DFT results

- MoO2F2* on H-precovered Mo(110), 10.7 H nm⁻², 1.12 nm² cell: RPBE//rev-vdW-DF2 (remark: the same calculation in rev-vdW-DF2 missed its lab check on clean surfaces) adsorption energy E_ads (negative = bound) -1.92 eV
- HCHO adsorbed on α-cristobalite SiO2(101) with 4.9 single silanols per nm², coverage 0.61 per nm², intact: RPBE-D3//r2SCAN+rVV10 (remark: the same calculation in r2SCAN+rVV10 missed its lab check; at best metastable, as a reacted form is lower in r2SCAN+rVV10) adsorption energy (negative if bound) -0.44 eV
- CH4 adsorbed on a clean amorphous InGaZnO4 surface, coverage 0.86 per nm², intact: RPBE-D3//r2SCAN+rVV10 (remark: not checked against measurements; one small patch, and a learned potential made the glass) adsorption energy (negative if bound) -0.34 eV
- ZrCl4 adsorbed on hydroxylated wurtzite ZnO(0001), with 5.6 bridging OH per nm², coverage 0.92 per nm², intact: r2SCAN+rVV10 (remark: not checked against measurements; the slab has an unscreened polarization field; a bond of the surface opens) adsorption energy (negative if bound) -3.92 eV
- GaEt3 adsorbed on Si(111), with one CH3 on each top Si atom, coverage 0.87 per nm², intact: rev-vdW-DF2//r2SCAN+rVV10 (remark: not checked against measurements) adsorption energy (negative if bound) -0.53 eV
- AlCl3/Ir(111): rev-vdW-DF2 (remark: this method missed its lab check) adsorption energy E_ads (negative = bound) -2.06 eV, E_form (ref. Al(s), HCl(g), H2(g)) -5.06 eV
- hexafluoroacetylacetone (enol) adsorbed on bare InP(110), coverage 0.68 per nm², intact: RPBE-D3//r2SCAN+rVV10 (remark: the same calculation in r2SCAN+rVV10 missed its lab check) adsorption energy (negative if bound) -0.65 eV
- adsorbed SiBr3N(CH3)2 on Si-terminated NbSi2(10-12): RPBE//rev-vdW-DF2 (remark: the same calculation in rev-vdW-DF2 missed its lab check) adsorption energy E_ads (negative = bound) 0.56 eV, formation energy against CH4(g), NH3(g), SiH4(g), HBr(g) and H2(g) 0.48 eV
- SiMeCl3 adsorbed on bare cubic TaN(100), distorted, coverage 0.65 per nm², intact: rev-vdW-DF2 (remark: the same calculation in r2SCAN+rVV10 missed its lab check; may include a relaxation of the slab itself; the thin slab distorts; the surface is metastable, as it has a lower form; at best metastable, as a reacted form is lower in r2SCAN+rVV10) adsorption energy (negative if bound) -2.42 eV
- AlMe2Cl adsorbed on bare monoclinic HfO2(-111), coverage 0.76 per nm², intact: RPA+rSE@PBEsol//r2SCAN+rVV10 (remark: not checked against measurements; counts from the monomer, though the vapour can be largely dimers) adsorption energy (negative if bound) -2.83 eV
- adsorbed CoCl2 on Si-terminated CoSi2(111): r2SCAN+rVV10//rev-vdW-DF2 (remark: the same calculation in rev-vdW-DF2 missed its lab check) adsorption energy E_ads (negative = bound) -2.99 eV, E_form (ref. Co(s), HCl(g), H2(g)) -2.08 eV
- SiBr3N(CH3)2 on Si-terminated TiSi(210) (b < c < a setting): r2SCAN+rVV10//rev-vdW-DF2 (remark: the same calculation in rev-vdW-DF2 missed its lab check) adsorption energy E_ads (negative = bound) -1.04 eV, formation energy against CH4(g), NH3(g), SiH4(g), HBr(g) and H2(g) -1.89 eV